Computed values

CaInAlSe₄ (calcium indium aluminum selenide) (I4̄) / B3PW91 / computed smallest direct gap 3.692 eV
C12H8N2O4 (P-1), at 2 GPa / HSE06+D3 / computed smallest direct gap 3.494 eV / hole mass (harmonic mean over directions) 4.389 m_e
In₄Ag₄Se₅S₃ (P1), -1% (001) biaxial strain / mBEEF / computed smallest direct gap 0.864 eV
C4H9N5 (C2/c), -1.5% biaxial strain in the (001) plane, other dimensions held / HSE06+D3 / computed smallest direct gap 6.958 eV / energy relative to the unstrained cell 1.019 meV/atom / mean in-plane stress, positive in tension -0.740 GPa
Zn2SeTe (P-4m2) / GLLB-SC / computed smallest direct gap 1.793 eV; vs measured: ZnSe0.5Te0.5 (alloy, F-43m): band gap = 2.12 eV
C₂₈H₁₀F₈Se₄ (P2₁/c) / PBE0-1/3 / computed smallest direct gap 3.301 eV
C10H8N2 (P21/c) / HSE06+D3 / computed smallest direct gap 4.225 eV
SnZnAg₂S₃Te (Cm), +4.5% shear, axes [100] and [010] / HSE06 / computed smallest direct gap 0.959 eV / energy relative to the unstrained cell 1.431 meV/atom / shear stress 0.407 GPa
NaKPH (P3m1), uniaxially strained by +3% along [112̄0], zero transverse strain / HSEsol / computed smallest direct gap 1.950 eV / hole mass (harmonic mean over directions) 0.966 m_e
Ti₃PtS₈ (titanium platinum sulfide) (R3̄m) / evGW@r2SCAN / computed smallest direct gap 1.145 eV
ScAuSe₂ (scandium gold selenide) (R3̄m) / HSE06 / computed smallest direct gap 1.965 eV
ScYC₃N₆ (Cm) / r2SCAN / computed smallest direct gap 2.580 eV